Computed values

- sudburyite (PdSb) (space group P63/mmc): PBEsol density 9.40 g/cm^3, energy above the convex hull of competing phases -33 meV atom⁻¹, DOS at EF 0.43 per eV per atom [observed: density = 9.37 g/cm³ (sudburyite)]
- Cu5(SeO3)4Cl2 (space group P2_1/c, no. 14): r2SCAN+U density 4.32 g/cm^3, energy above the convex hull of competing phases -2 meV atom⁻¹